DFT results

crystal & space group & functional & bulk modulus B [GPa] & experiment \\
\hline
La₂NiGaSi₂ & Imm2 & r²SCAN & 89 & - \\
LuBiO₂ & R3̄m & r²SCAN & 121 & - \\
Hf₂V₃Co & P6₃/mmc & r²SCAN & 167 & - \\
Ag₅Hg₄P₈Cl₅ & C2/m & r2SCAN+rVV10 & 63 & - \\
β-CoSn₃ & - & r²SCAN & 53 & - \\
LiVSi₂O₆ pyroxene & - & r2SCAN+U & 133 & - \\
ordered Sn₀.₇₅Si₀.₂₅O₂ & P3₂21 & r²SCAN & 20 & - \\
D022 WNi₃ & - & r²SCAN & 274 & - \\
Pt₃Au₂ & R3̄m & r²SCAN & 213 & - \\
Zr32SiTe31 & Cm & r²SCAN & 91 & - \\
HfZr₂O & Pnna & r2SCAN+rVV10 & 149 & - \\
CaHf₁₅Ti₁₆Al₁₆ & P3̄m1 & r²SCAN & 108 & - \\
NiPt₃ & R3̄m & r²SCAN & 244 & - \\
Dy₂Te₅O₁₃ & P1̄ & r2SCAN+rVV10 & 48 & - \\
Ta₁₁MoSi₂₄ & C2 & r²SCAN & 198 & - \\
Na₅YO₄ & Pbca & r²SCAN & 52 & - \\
NdNi₂Si₂ & I4/mmm & r²SCAN & 136 & - \\
FeNb₃S₆ & P6₃22 & r²SCAN & 83 & - \\
CsAuSnS3 & C2/m & r2SCAN+rVV10 & 18 & - \\
ScAg2Sn & P4/mmm & r²SCAN & 87 & - \\
Ba₂Ir₂Sn & C2/c & r²SCAN & 67 & - \\
YAlO3 & Pnma & r²SCAN & 210 & bulk modulus 192 GPa (GdFeO3-type perovskite, isothermal, from high-pressure compression) \\
Sc₄GeS₂ & R3̄m & r²SCAN & 77 & - \\
Y3Rh2Si3 & Cmcm & r²SCAN & 115 & - \\